First-principles data

gaseous Si(allyl)F3⁺, doublet, cation of: (allyl)trifluorosilane by ωB97X-D3(BJ) -> largest F-Si-allyl angle 132 degrees